Simulation summary

| crystal | symmetry | system | functional | remark | highest-frequency Γ mode without LO–TO splitting [cm⁻¹] |
|---|---|---|---|---|---|
| Mn1 Zr2 | I4/mmm | - | LDA | without LO-TO splitting | 218 |
| B2 IrAl | Pm-3m | P = 12 GPa | PBEsol | without LO-TO splitting | 323 |